Simulation summary

r2SCAN+rVV10 gives the reaction O-Ta(NtBu)(NMe2)2* + NH3 → O-Ta(NtBu)(NH2)(NMe2)* + HNMe2 (co-reactant's ligand exchange; following O-H* + Ta(NtBu)(NMe2)3 → O-Ta(NtBu)(NMe2)2* + HNMe2; the grafted Ta is bonded to one O of the surface) on α-cristobalite SiO2(101) with 4.9 single silanols per nm² (1.63 nm² cell) a H-N distance at the transition state (a bond that the reaction forms) of 1.33 Å, a Ta-N distance at the transition state (a bond that the reaction forms) of 2.24 Å, a N-H distance at the transition state (a bond that the reaction breaks) of 1.26 Å, a Ta-N distance at the transition state (a bond that the reaction breaks) of 2.20 Å and a lower bound on the transition state's imaginary frequency of 1179 cm-1.